Calculations on regular O atom near the a-Al$_{2}$O$_{3}$/a-InGaZnO$_{4}$ interface (3.2 Å into the amorphous Al2O3 from interface 1, total charge +1, reaction: O-H → H on another O, sought towards the channel's middle) with r2SCAN + transition-state theory with a kT/h prefactor (remark: one path at one site in one model; not checked against measurements) yield a log₁₀ of the forward reaction rate (s⁻¹) including zero-point energy at 125 °C of 4.2 and a log₁₀ of the forward reaction rate (s⁻¹) including zero-point energy at 400 °C of 8.0.

Calculations on the •Si≡Si3 defect near the Al$_{2}$O$_{3}$/Si(001) interface (0.9 Å into the Si from interface 1, the upper (001) face of Si against Al2O3, total charge 0, reaction: Si• + NH3 → Si-NH2 + H) with HISS + transition-state theory with a kT/h prefactor (remark: one path at one site in one model; the bonds that change differ from those named; the released atom ends up bonded, not free; not checked against measurements) yield a log₁₀ of the forward reaction rate (s⁻¹) including zero-point energy at 125 °C of -9.6 and a log₁₀ of the forward reaction rate (s⁻¹) including zero-point energy at 400 °C of -0.2.

With HSE06 + transition-state theory with a kT/h prefactor, we obtain for ordinary Zn–O bond in the vicinity of the interface of amorphous HfO$_{2}$ on amorphous InGaZn$_{4}$O$_{7}$ (1.9 Å into the amorphous InGaZn4O7 from interface 2, total charge 0, reaction: Zn-O + H2 → Zn-H + H-O) (remark: one path at one site in one model; may include a change elsewhere in the stack; not checked against measurements) a log₁₀ of the forward reaction rate (s⁻¹) including zero-point energy at 125 °C of 4.3 and a log₁₀ of the forward reaction rate (s⁻¹) including zero-point energy at 400 °C of 8.0.

Calculations on V_O near the Al$_{2}$O$_{3}$/GaAs(001) interface (Ga-terminated GaAs) (1.1 Å into the amorphous Al2O3 from interface 1, the upper cation-terminated (001) face of GaAs against Al2O3, total charge +1, reaction: H in the O vacancy → the vacancy + H on a nearby anion) with HSE06 + transition-state theory with a kT/h prefactor (remark: one path at one site in one model; not checked against measurements) yield a log₁₀ of the forward reaction rate (s⁻¹) including zero-point energy at 125 °C of -4.0, a log₁₀ of the forward reaction rate (s⁻¹) including zero-point energy at 400 °C of 3.2, a log10 of the ZPE-corrected reverse rate constant in s⁻¹ at 125 °C of 5.9 and a log10 of the ZPE-corrected reverse rate constant in s⁻¹ at 400 °C of 9.0.

Calculations on a near-interface Si dangling bond with three O back-bonds at SiO$_{2}$/Si-strained Si$_{0.75}$Ge$_{0.25}$(001) (3.6 Å into the amorphous SiO2 from interface 2, total charge 0, reaction: Si-H + HF → Si-F + H2) with r2SCAN + transition-state theory with a kT/h prefactor (remark: one path at one site in one model; not checked against measurements) yield a log₁₀ of the forward reaction rate (s⁻¹) including zero-point energy at 125 °C of -5.8 and a log₁₀ of the forward reaction rate (s⁻¹) including zero-point energy at 400 °C of 2.1.

Calculations on near-interface N vacancy in SiO$_{2}$/GaN(1$\bar{1}$00) (0.5 Å into the GaN from interface 1, total charge +1, reaction: the N vacancy + H2 → 2 H on its cations) with HSE06 + transition-state theory with a kT/h prefactor (remark: one path at one site in one model; may include a change elsewhere in the stack; the reactants have a lower arrangement; the start differs between HSE06 and r2SCAN; not checked against measurements) yield a log₁₀ of the forward reaction rate (s⁻¹) including zero-point energy at 125 °C of 8.7 and a log₁₀ of the forward reaction rate (s⁻¹) including zero-point energy at 400 °C of 10.7.

With HISS + transition-state theory with a kT/h prefactor, we obtain for a regular Hf-O bond near the interface of monoclinic HfO2(001) on amorphous SiO2 (0.3 Å into the monoclinic HfO2 from interface 1, total charge 0, reaction: Hf-O + H2 → Hf-H + H-O) (remark: one path at one site in one model; not checked against measurements) a log₁₀ of the forward reaction rate (s⁻¹) including zero-point energy at 125 °C of -10.3, a log₁₀ of the forward reaction rate (s⁻¹) including zero-point energy at 400 °C of -0.6, a log10 of the ZPE-corrected reverse rate constant in s⁻¹ at 125 °C of 6.1 and a log10 of the ZPE-corrected reverse rate constant in s⁻¹ at 400 °C of 9.1.

With r2SCAN+rVV10 + transition-state theory with a kT/h prefactor, we obtain for a regular Al-O bond near the interface of Al2O3 on Al0.25Ga0.75N(0001) (1.6 Å into the amorphous Al2O3 from interface 1, the Ga face, (0001), of Al0.25Ga0.75N against Al2O3, total charge 0, reaction: among the atoms of Al-O + H2O, a step that breaks Ga-O, O-Al, O-Al, Al-O and O-H and forms Ga-O, Al-O, O-H, O-Al, Al-O, Al-O and Al-O) (remark: one path at one site in one model; a more direct path may be much lower; more than one step, with one saddle converged; not checked against measurements) a log₁₀ of the forward reaction rate (s⁻¹) including zero-point energy at 125 °C of 5.4, a log₁₀ of the forward reaction rate (s⁻¹) including zero-point energy at 400 °C of 8.7, a log10 of the ZPE-corrected reverse rate constant in s⁻¹ at 125 °C of -3.2 and a log10 of the ZPE-corrected reverse rate constant in s⁻¹ at 400 °C of 3.6.

With RPBE + transition-state theory with a kT/h prefactor, we obtain for a Si dangling bond (backed by two N and one O) near the interface of Si2N2O on Si(001) (3.5 Å into the amorphous Si2N2O from interface 1, total charge 0, reaction: Si• + H2O → Si-OH + H) (remark: one path at one site in one model; the released atom ends up bonded, not free; not checked against measurements) a log₁₀ of the forward reaction rate (s⁻¹) including zero-point energy at 125 °C of 1.2, a log₁₀ of the forward reaction rate (s⁻¹) including zero-point energy at 400 °C of 6.2, a log10 of the ZPE-corrected reverse rate constant in s⁻¹ at 125 °C of -1.7 and a log10 of the ZPE-corrected reverse rate constant in s⁻¹ at 400 °C of 4.5.

Calculations on O vacancy near the amorphous SiO$_{2}$/amorphous InGaZnO$_{4}$ interface (model 2) (1.3 Å into the amorphous InGaZnO4 from interface 2, total charge +2, reaction: H in the O vacancy + H on a nearby anion → the vacancy + H2) with HISS + transition-state theory with a kT/h prefactor (remark: one path at one site in one model; the reactants have a lower arrangement; not checked against measurements) yield a log₁₀ of the forward reaction rate (s⁻¹) including zero-point energy at 125 °C of 8.7 and a log₁₀ of the forward reaction rate (s⁻¹) including zero-point energy at 400 °C of 10.7.

Calculations on regular O atom near the a-Al$_{2}$O$_{3}$/a-In$_{3}$GaZn$_{2}$O$_{8}$ interface (0.4 Å into the amorphous Al2O3 from interface 2, total charge +1, reaction: O-H → H on another O, sought towards the channel's middle) with r2SCAN + transition-state theory with a kT/h prefactor (remark: one path at one site in one model; not checked against measurements) yield a log₁₀ of the forward reaction rate (s⁻¹) including zero-point energy at 125 °C of 8.5, a log₁₀ of the forward reaction rate (s⁻¹) including zero-point energy at 400 °C of 10.5, a log10 of the ZPE-corrected reverse rate constant in s⁻¹ at 125 °C of 1.1 and a log10 of the ZPE-corrected reverse rate constant in s⁻¹ at 400 °C of 6.1.

With r2SCAN + transition-state theory with a kT/h prefactor, we obtain for a Si dangling bond (backed by two Si and one Ge, a centre of the Pb family) near the interface of SiO$_{2}$ on fully strained Si$_{0.5}$Ge$_{0.5}$(001) (a$_{∥}$ = a_Si) (0.9 Å into the Si0.5Ge0.5 from interface 1, total charge +1, reaction: Si-H + H in a bond of the channel → bare Si + H2) (remark: one path at one site in one model; the same calculation in HSE06 missed its lab check) a log₁₀ of the forward reaction rate (s⁻¹) including zero-point energy at 125 °C of -0.2 and a log₁₀ of the forward reaction rate (s⁻¹) including zero-point energy at 400 °C of 5.4.